[r²SCAN] Cu₂O₃Sr (Cmmm, No. 65), under uniaxial strain of -3% in the [001] direction: V/N = 12.9 A^3/atom